Simulation summary

With r²SCAN+rVV10, we obtain for AuCdCsSe₂ [Cmme, no. 67] an electrons per atom (filled shells, Se 4p) of 5.0 and a band centre from the valence band top (filled shells, Se 4p) of -2.16 eV.

With r2SCAN, we obtain for NiMn2Te4 [C2/m] a sizes of spin moments (with spin-orbit coupling, Ni) of 0.96 μB, a sizes of spin moments (with spin-orbit coupling, Mn) of 4.00 μB, a sizes of spin moments (with spin-orbit coupling, Te) of 0.15 μB and a net spin moment (with spin-orbit coupling) of 6.41 μB per formula unit.

With r2SCAN, we obtain for AlCr₈V₃ [P3m1, no. 156] an interband ε2 (0.5 eV) of 86, an interband ε2 (0.75 eV) of 59, an interband ε2 (1 eV) of 56, an interband ε2 (1.25 eV) of 44, an interband ε2 (1.5 eV) of 44 and an interband ε2 (2 eV) of 39.

With r2SCAN, we obtain for RhLaSe [P3m1, no. 156] an electrons per atom (filled shells, La 5d) of 2.0, a band centre from the Fermi level (filled shells, La 5d) of -3.10 eV, an electrons per atom (filled shells, La 4f) of 0.2, a band centre from the Fermi level (filled shells, La 4f) of -1.87 eV, an electrons per atom (filled shells, Rh 4d) of 8.4 and a band centre from the Fermi level (filled shells, Rh 4d) of -2.12 eV.